Simulation summary

| crystal | space group | case | theory | remark | d(Cu–Pd) of the most stretched bond at tensile strain ε = 10% [Å] | d(Cu–Pd) of the most stretched bond at tensile strain ε = 12.5% [Å] | d(Cu–Pd) of the most stretched bond at tensile strain ε = 15% [Å] | d(Cu–Pd) of the most stretched bond at tensile strain ε = 17.5% [Å] | d(Cu–Pd) of the most stretched bond at tensile strain ε = 20% [Å] | d(Cu–Pd) of the most stretched bond at tensile strain ε = 22.5% [Å] |
|---|---|---|---|---|---|---|---|---|---|---|
| intermetallic CuPd | Pm3̄m, no. 221 | in tension along [111], other stresses relaxed | DFT (r2SCAN) | past the first instability in r2SCAN | 2.839 | 2.903 | 2.968 | 3.032 | 3.097 | 3.161 |